Computed values

I4/mcm Ba3SiO5(110) on P2/c YTaO4(001) by r2SCAN+rVV10 with HSE06 band edges → hole barrier from Ba3SiO5 into YTaO4 1.67 eV, electron barrier from YTaO4 into Ba3SiO5 0.98 eV
film of cubic GaAs(110) on fluorite CaF2(110) by r2SCAN+rVV10 with HSE06 band edges → hole barrier from GaAs into CaF2 6.35 eV, electron barrier from CaF2 into GaAs -1.84 eV
film of orthorhombic BaAu2P4(111) on orthorhombic Sb2S3(100) by r2SCAN+rVV10 with HSE06 band edges → hole barrier from BaAu2P4 into Sb2S3 1.04 eV, electron barrier from Sb2S3 into BaAu2P4 0.02 eV
film of tetragonal BaHfN2(001) on cubic Mg2Sn(111) by r2SCAN+rVV10 with HSE06 band edges → hole barrier from BaHfN2 into Mg2Sn -1.72 eV, electron barrier from Mg2Sn into BaHfN2 0.38 eV
film of rhombohedral RbPrSe2(0001) on trigonal TiS2(0001) by r2SCAN+rVV10 with HSE06 band edges (remark: 4f levels left out) → hole barrier from RbPrSe2 into TiS2 0.13 eV, electron barrier from TiS2 into RbPrSe2 2.03 eV
P42/mnm MgF2(100) on Fm-3m CrN(100) by r2SCAN+rVV10 with HSE06 band edges → hole barrier from MgF2 into CrN -7.20 eV, electron barrier from CrN into MgF2 0.81 eV
F-43m AlAs(110) on I-42d CuInS2(110) by r2SCAN+rVV10 with dielectric-dependent hybrid r2SCAN band edges → hole barrier from AlAs into CuInS2 -0.01 eV
film of rhombohedral NaHoS2(0001) on antifluorite Mg2Si(111) by r2SCAN+rVV10 with HSE06 band edges (remark: 4f levels left out) → hole barrier from NaHoS2 into Mg2Si -2.20 eV, electron barrier from Mg2Si into NaHoS2 0.37 eV